Calculated properties

crystal & case & method & remark & anharmonic frequency (Morse estimate) [cm-1] \\
\hline
α-cristobalite SiO$_2$(101) slab bearing 4.9 single silanols (≡Si-OH) per square nanometer of surface & band of the O-H stretch of hydrogen-bonded OH bonded to Si (the lower in wavenumber of 2 such; one mode per cell) at the reacting site after the step O-HfCl3* + glycol → O-HfCl2(OCH2CH2OH)* + HCl (earlier: HfCl4 binds at O-H and loses Cl as HCl), cell area 1.6 nm² & r²SCAN+rVV10 & such values missed their lab check in r2SCAN+rVV10; the product may have lower forms; rough for a hydrogen-bonded group & 2980 \\
β-Si$_3$N$_4$(0001) with NH$_2$ and NH coverages of 6.0 and 6.0 nm⁻² & band of the symmetric N-H stretch of weakly hydrogen-bonded NH2 bonded to Si (5 modes per cell) at the reacting site after the step N-H* + MoF6 → N-MoF5* + HF, cell area 1.5 nm² & r²SCAN+rVV10 & such values missed their lab check in r2SCAN+rVV10; other bonds also changed, which the equation doesn't show; the product may have lower forms; rough for a hydrogen-bonded group & 3359 \\
amorphous InGaZnO$_4$ with 6.9 OH/nm² & band of the O-H stretch of hydrogen-bonded OH bonded to In and Zr (one mode per cell) at the reacting site after the step O-ZrCl3* + H2O → O-ZrCl2(OH)* + HCl (earlier: ZrCl4 binds at O-H and loses Cl as HCl), cell area 1.2 nm² & r²SCAN+rVV10 & such values missed their lab check in r2SCAN+rVV10; one small patch, and a learned potential made the glass; other bonds also changed, which the equation doesn't show; the product may have lower forms; rough for a hydrogen-bonded group & 2721 \\
La$_2$O$_3$(0001) (hexagonal, hydroxylated, 10.0 OH/nm²) & band of the O-H stretch of hydrogen-bonded OH bonded to Hf and two La (one mode per cell) at the reacting site before the step O-HfCl3* + H2O → O-HfCl2(OH)* + HCl (earlier: HfCl4 binds at O-H and loses Cl as HCl), cell area 1.2 nm² & r²SCAN+rVV10 & such values missed their lab check in r2SCAN+rVV10; one of several forms of this termination; rough for a hydrogen-bonded group & 3404 \\
hydroxylated m-HfO$_2$($\bar{1}$11) (2.3 terminal OH and 2.3 μ-OH per nm²) & band of the O-H stretch of hydrogen-bonded OH bonded to two Hf (one mode per cell) at the reacting site after the step OH* + MeSO3H → O3SMe* + H2O, cell area 1.3 nm² & r²SCAN+rVV10 & such values missed their lab check in r2SCAN+rVV10; the product may have lower forms; rough for a hydrogen-bonded group & 3521 \\
α-Al$_2$O$_3$(0001) (hydroxylated, bridging OH: 15.3 nm⁻²) & band of the O-H stretch of weakly hydrogen-bonded OH bonded to two Al (the lower in wavenumber of 2 such; one mode per cell) at the reacting site before the step O-SiMe3* + Al2Me6 → O-Al2Me5* + SiMe4 (earlier: SiMe3(NMe2) binds at O-H and loses NMe2 as HNMe2), cell area 1.4 nm² & r²SCAN+rVV10 & such values missed their lab check in r2SCAN+rVV10; rough for a hydrogen-bonded group & 3662 \\